Computed values

Compound & Space group & Case & Functional & DOS within ~0.2 eV of EF [states/eV per atom] \\
\hline
Nb₄NiP(101) surface & P4/mcc, #124 & t_film = 3.8 Å & HISS & 0.631 \\
Ag₅Cu(101̄0) surface & P3̄m1, #164 & t_film = 12.3 Å & HSE06 & 0.218 \\